First-principles data

Formula, Theory, Remark, Binding energy for neutral pair from neutral constituents (isolated defects minus complex) [eV]
Sn on Mo's site beside an adatom of H in free-standing monolayer 2H-MoS2, HSE06, not checked against measurements, 1.66
free-standing 2H-MoSe2 monolayer with Cl replacing one Se atom and a neighbouring Se atom missing from the same plane, r2SCAN+rVV10, not checked against measurements, 0.55